DFT results

## Sc14HfTi in Amm2, neutral Sc vacancy (site 7 of 7), 32-atom cell, from the pure elements
MACE-MPA-0 (machine-learned potential) results
energy of formation: 2.0 eV

## Pt4Se3SO16 in Imm2, #44
SevenNet-0 (machine-learned potential) results
remark: doubtful: it relaxed to a cell whose proportions differ from the given one's by over 8%
enthalpy of formation: -0.6 eV atom⁻¹

## CaIr2SiGe in P4/nmm
DFT-PBEsol results
DOS near E_F (about ±0.4 eV): 0.439 states/eV per atom

## Pd3Ca2Sb2 in C2/m, #12, (100) surface plane, 14.9-Å-thick slab
r2SCAN+SOC results
workfunction: 3.6 eV

## AlCdAgTe3 in Cm, #8, (010) surface plane, 6.6-Å-thick slab
r2SCAN+D4 results
surface formation energy: 0.4 J/m2

## Ti3NbHfC5 in R3m, #160
r2SCAN+SOC results
DOS near E_F (about ±0.4 eV): 0.207 states/eV per atom

## chalcopyrite-type SnZnP2
mBJ results
calculated width of the largest electronic gap close to E_F: 1.665 eV
calculated gap between the highest occupied and lowest unoccupied levels: 1.665 eV
experimental value: band gap = 1.45 eV (298 K)

## CuAgSc4 in P4/mmm, #123, (110) surface plane, 9.1-Å-thick slab
PET-OMat-S (machine-learned potential) results
surface formation energy: 1.0 J/m2

## LaPdGa in P31m, Al substituting for Ga, 1 in 9
r2SCAN+SOC results
remark: doubtful: it includes the strain energy of another functional's geometry
substitution energy: 0.1 eV

## In5AuPd6 in Immm, #71, (001) surface plane, 6.8-Å-thick slab
DFT-PBEsol results
DOS near E_F (about ±0.2 eV): 0.335 states/eV per atom

## Cu6PdAg9 in C2/m, #12, distant pair
EAM (force field) results
energy of the pair relative to the two isolated defects: -0.005 eV

## Cu2CaGe in P63/mmc, #194, neutral Cu self-interstitial, 32-atom host supercell, chemical potentials taken from the elemental phases
rev-vdW-DF2 results
remark: doubtful: it includes the strain energy of another functional's geometry
energy of formation: 0.2 eV

## Mg3WN3 in Cmcm
hybrid DFT (HSE06) results
remark: doubtful
calculated E_g: 1.0 eV

## AlGaIn2P4 in Pc, #7, neutral P vacancy (next to 1 Ga and 3 In), 32-atom host supercell, chemical potentials taken from the elemental phases
mBEEF results
remark: doubtful: it includes the strain energy of another functional's geometry
energy of formation: 2.5 eV

## InLaO in P4/nmm, #129, neutral In-on-La antisite defect, periodic cell with 24 atoms
DFT (r2SCAN) results
mean radial displacement of the defect's first coordination shell (positive outward): -0.048 Å
maximum atomic displacement in the host lattice: 0.585 Å

## PdGeS2Se in C2/m, #12
hybrid DFT (HSE06) results
remark: doubtful: it includes the strain energy of another functional's geometry
enthalpy of formation: -0.5 eV atom⁻¹